Computed values

DFT (PBEsol) run on CaF2-type CoSi2, W at the Co position (remark: not checked against measurements) finished: change in defect formation energy at -1.5% volumetric strain under hydrostatic deformation = 191 meV, change in defect formation energy at +1.5% volumetric strain under hydrostatic deformation = -185 meV, change in defect formation energy at -2% biaxial strain in the (001) plane, most favorable orientation = -17 meV, change in defect formation energy at +2% biaxial strain in the (001) plane, most favorable orientation = -558 meV, ΔE_form (-1% strain, uniaxial stress ∥ [100], most stable orientation) = -93 meV, ΔE_form (+1% strain, uniaxial stress ∥ [100], most stable orientation) = -92 meV
r2SCAN+SOC + Boltzmann transport with a constant mean free path run on hexagonal YSi2, r²SCAN geometry (remark: the same calculation in r2SCAN missed its lab check; the lattice has imaginary phonons at 295 K in one or more functionals; the mean Hall coefficient's sign depends on the scattering that is assumed) finished: ordinary low-field Hall coefficient RH for B ∥ a at 295 K (negative for electrons) = -0.325 ×10⁻¹⁰ m³/C, weak-field ordinary Hall constant at 295 K for a c-axis field (positive if hole-like) = 0.794 ×10⁻¹⁰ m³/C, 295 K ordinary Hall coeff. (low field, avg. over directions, − for electrons, + for holes) = 0.048 ×10⁻¹⁰ m³/C
r2SCAN+rVV10 run on hydroxylated α-quartz SiO2(0001) with 9.7 geminal silanols per nm², etch step (*O)2Si(OH)2 + HF(g) → (*O)2SiF(OH) + H2O(g) (HF replacing OH, with a neighbouring group of the surface as the proton's relay), surface area of 1.44 nm² per cell finished: length of the newly formed Si-F bond in the product = 1.59 Å, length of the newly formed O-H bond in the product = 0.96 Å
CCSD(T)//ωB97X-D3(BJ) run on the gas-phase dissociative ionization e⁻ + AsF2Cl → AsF2⁺ + Cl + 2 e⁻ (remark: not checked against measurements) finished: 0 K thermochemical limit for the reaction = 12.48 eV